Computed values

We ran HSE06 on YBiAl2O6 in R3 (remark: without LO-TO splitting) and found that its highest Γ-point phonon frequency is 759 cm⁻¹.
When K$_3$Ba$_3$AsP$_2$ in Imm2, #44 is calculated with r2SCAN+rVV10 (remark: without LO-TO splitting), the highest Γ-point phonon frequency is 197 cm⁻¹.
We ran r²SCAN on Bi$_3$ScO$_6$ in R$\bar{3}$, #148 (remark: without LO-TO splitting) and found that its highest Γ-point phonon frequency is 634 cm⁻¹.
We ran r2SCAN+rVV10 on CuCNO in Cmcm (remark: without LO-TO splitting) and found that its highest Γ-point phonon frequency is 2148 cm⁻¹.